Simulation summary

## Ni3Ta (P63/mmc)
DFT (r2SCAN) results
elastic modulus C33: 420.2 GPa
elastic modulus C44: 73.83 GPa
VRH Poisson's ratio: 0.313
aggregate compressional wave velocity VP: 5.564 km s⁻¹
transverse elastic wave velocity in the polycrystal: 2.901 km s⁻¹
ΘD (elastic): 422.4 K

## ZnMn (P4/mmm)
DFT (r2SCAN) results
aggregate compressional wave velocity VP: 4.742 km s⁻¹
transverse elastic wave velocity in the polycrystal: 2.578 km s⁻¹
ΘD (elastic): 353.0 K

## Fe3CoMnNi (P4mm), -1.6% biaxial strain in the (001) plane
rMS-RPBEl results
total magnetic moment per atom: 1.92 μ_B/atom

## NiLaGe (P63/mmc)
RPA@r2SCAN results
remark: doubtful: it includes the strain energy of another functional's geometry
heat of formation: -0.69 eV/atom

## ZnLuF5 (C2/c)
PET-OMat-S (machine-learned potential) results
G_VRH: 35.03 GPa
isotropic Young's modulus in the Voigt–Reuss–Hill (VRH) scheme: 93.38 GPa
VRH Poisson's ratio: 0.333
aggregate compressional wave velocity VP: 5.039 km s⁻¹
transverse elastic wave velocity in the polycrystal: 2.521 km s⁻¹
ΘD (elastic): 345.8 K

## PoBiBr (P3m1), +1% uniaxial strain along [11-20]
PBE0 results
calculated minimum direct energy gap: 1.698 eV
median of the optical transition energies: 4.158 eV

## Cu2Nb (P6/mmm)
OFR2 results
D(E) averaged from about 0.2 eV below to about 0.2 eV above EF: 0.293 states/eV per atom
average electron speed at the Fermi level: 5.569 10⁵ m/s

## La2Zr2O7 (Fd-3m), +2% biaxial strain in the (001) plane, other dimensions held
hybrid DFT (HSE06) results
average nearest-neighbor distance: 2.187 Å
d_min(O–first shell): 2.117 Å
d_max from O to its first coordination shell: 2.366 Å

## VTiTa2C3 (Cm)
DFT-PBEsol results
heat of formation: -0.75 eV/atom

## RbCuC2 (P4/mmm)
hybrid DFT (HSE06) results
calculated VBM–CBM gap: 3.18 eV

## InSc2S (R-3m)
hybrid DFT (HSE06) results
lowest zone-centre optic mode frequency (negative when imaginary): 104.5 cm^-1

## ScCaSb2 (I4/mmm), biaxially strained by +3.6% in the (001) plane
DFT (r2SCAN) results
out-of-plane strain ε⊥ for the (001) orientation: -1.841 %

## Ca3Sb2P (P-62m)
DFT-PBEsol results
cell volume per atom: 28.7 Å³ per atom

## Cu2YLaO4 (P-3m1)
DFT (r2SCAN) results
remark: doubtful
directionally averaged hole effective mass (harmonic mean): 3.001 m_e

## Si4CSn2Ge (P1), Cm-ordered, unlike-pair fraction 67%
PET-OMAD-S (machine-learned potential) results
energy relative to the Cm ordering with 100% unlike pairs: -3.548 meV per atom

## GaInAl2N4 (C2/m)
DFT-PBEsol results
cell volume per atom: 9.7 Å³ per atom